DFT (LDA) predicts that Cu2HfWO6 (R-3) has an average electron effective mass of 0.54 m_e.

mBJ gives Ge<sub>11</sub>Si (Cm, #8) (remark: doubtful) an average electron effective mass of 0.12 m_e.

PBE+D3(BJ) predicts that K<sub>3</sub>Cl<sub>2</sub>Br (P-3m1, #164) has an average electron effective mass of 0.38 m_e.

PBE+D4 predicts that Al<sub>3</sub>As<sub>2</sub>Sb (Cm, #8) has an average electron effective mass of 0.11 m_e.

DFT-r2SCAN gives ZrLaNO<sub>2</sub> (Pmma, #51) (pressure: 5 GPa) an average electron effective mass of 0.54 m_e.

DFT-PBE predicts that Ge<sub>3</sub>Si<sub>3</sub>N<sub>8</sub> (R3, #146) ((0001) plane strained biaxially by -4.5%) has an average electron effective mass of 0.40 m_e.

DFT-PBEsol predicts that Cd<sub>3</sub>Pb<sub>2</sub>S<sub>4</sub>Se (Imm2, #44) ((001) plane strained biaxially by +0.75%) (remark: doubtful) has an average electron effective mass of 1.14 m_e.

DFT-PBEsol predicts that Al<sub>4</sub>PAsSb<sub>2</sub> (R3m, #160) (remark: doubtful) has an average electron effective mass of 0.16 m_e.

LDA (VWN) gives stishovite (SiO2) (P42/mnm) (at 8 GPa) an average electron effective mass of 0.47 m_e. When SiO2 (amorphous) is measured, the electron mass is 0.5 m_e (film, tunnelling effective mass, thermally grown thin oxide, Fowler-Nordheim tunnelling).

DFT-PBEsol gives a 2D slab of GaIn<sub>3</sub>Se<sub>4</sub> (isotropic in-plane strain of +1%) an average electron effective mass of 0.17 m_e.

MS2 gives Rb4MoS4 (P-43m) (remark: doubtful) an average electron effective mass of 1.48 m_e.

DFT-PBE gives titanium dioxide (TiO<sub>2</sub>) (P3<sub>2</sub>21, #154) an average electron effective mass of 1.19 m_e. In experiments on TiO2 (anatase, I41/amd), the electron mass is 1 m_e (approximate).

DFT-PBE gives KLaTi2O6 (P4/mmm) (+1.5% biaxial strain in the (100) plane) (remark: doubtful) an average electron effective mass of 0.58 m_e.

DFT-r2SCAN gives In2Ge2O7 (Fd-3m) (+3.6% biaxial strain in the (001) plane, other dimensions held) an average electron effective mass of 0.17 m_e.

PBE+D3(BJ) gives beta-silicon carbide an average electron effective mass of 0.29 m_e. As measured, it has an electron mass of 0.31 m_e (zincblende).

DFT-PBEsol predicts that CaZn2P2 (P-3m1) has an average electron effective mass of 0.32 m_e.

revPBE+D3(BJ) gives a 2D slab of silicon disulfide (SiS<sub>2</sub>) an average electron effective mass of 0.28 m_e.

DFT-PBE gives Pb<sub>3</sub>CaS<sub>2</sub>Se<sub>2</sub> (R-3m, #166) an average electron effective mass of 0.18 m_e.

DFT-r2SCAN gives As<sub>3</sub>N<sub>5</sub> (Imm2, #44) (+2.4% equibiaxial strain in (100), other strain components zero) an average electron effective mass of 0.27 m_e.

DFT-PBE predicts that Zr<sub>3</sub>SrBa<sub>2</sub>O<sub>9</sub> (P4/mmm, #123) has an average electron effective mass of 0.51 m_e.

DFT (LDA) predicts that GaScO<sub>3</sub> (R-3, #148) (remark: doubtful) has an average electron effective mass of 1.35 m_e.

DFT-r2SCAN gives Mg2Cd3Te5 (R3m) an average electron effective mass of 0.13 m_e.

mBJ predicts that Al<sub>5</sub>InN<sub>6</sub> (Cm, #8) has an average electron effective mass of 0.34 m_e.

DFT-r2SCAN gives CdNaAgSnSe4 (C2) (at 2 GPa) an average electron effective mass of 0.19 m_e.

DFT-PBEsol predicts that Pb2ZrHfO6 (Pm) (remark: doubtful) has an average electron effective mass of 0.33 m_e.

DFT-PBE predicts that BaSnHf2O6 (P4/mmm) (at 5 GPa) has an average electron effective mass of 0.85 m_e.

PBE+D3 predicts that CdHgH3F (Amm2) has an average electron effective mass of 0.32 m_e.

DFT-r2SCAN predicts that In<sub>4</sub>SiO<sub>8</sub> (C2/m, #12) has an average electron effective mass of 0.25 m_e.

PBEsol+D3(BJ) predicts that Rb3Au3Sb2 (R-3m) (-1.5% uniaxial strain along [0001]) has an average electron effective mass of 0.15 m_e.

DFT-PBE gives titanium orthosilicate (TiSiO<sub>4</sub>) (Cmmm, #65) an average electron effective mass of 0.83 m_e.

r²SCAN+D3(BJ) gives Sn7ZnO8 (Pmm2) (-0.5% biaxial strain in the (001) plane) an average electron effective mass of 0.42 m_e.

SCAN predicts that TiHfPbCaO<sub>6</sub> (P-42c, #112) (remark: doubtful) has an average electron effective mass of 1.37 m_e.